Calculated properties

r²SCAN predicts that La3CoGa in C2/m, monoclinic has a width of the hyperbolic frequency range of 0.00 eV and an avg. Im ε_inter for λ from 800 to 2500 nm of 42. r²SCAN gives NaYRuH6 in F-43m, cubic a shear modulus μ of 48.6 GPa, a Young's modulus of 119 GPa, a transverse contraction ratio of 0.22, a volumetric mass density of 4.25 g cm⁻³, a K of 71.2 GPa and a universal anisotropy index A^U of 0.01. HSE predicts that C10H12N2O5 in P21, monoclinic has a calculated E_g^dir of 5.18 eV and a calculated electronic band gap E_g with SOC included of 5.12 eV. r²SCAN predicts that CaMg4Pd5 in P4/mmm, tetragonal has a N(E_F) of 0.38 per eV per atom.